Calculations on the gas-phase reaction LiCp + H2O → Li(OH) + CpH with PBE0-D3(BJ) yield a size of the imaginary frequency along the reaction coordinate at the transition state of 436 cm^-1, an interatomic distance between oxygen and hydrogen in the transition state, for the bond that breaks of 1.530 Å, an interatomic distance between lithium and carbon in the transition state, for the bond that breaks of 2.465 Å, a forming C-H bond length in the transition state of 1.225 Å and a forming Li-O bond length in the transition state of 1.698 Å.

Calculations on the gas-phase reaction Co(iPr-amd)2 + HF → CoF(iPr-amd) + HiPr-amd (iPr-amd: N,N'-diisopropylacetamidinato) with PBE0-D3(BJ) yield a size of the imaginary frequency along the reaction coordinate at the transition state of 77 cm^-1, an interatomic distance between fluorine and hydrogen in the transition state, for the bond that breaks of 1.018 Å, an interatomic distance between cobalt and nitrogen in the transition state, for the bond that breaks of 2.188 Å, a forming N-H bond length in the transition state of 1.462 Å and a forming Co-F bond length in the transition state of 2.464 Å.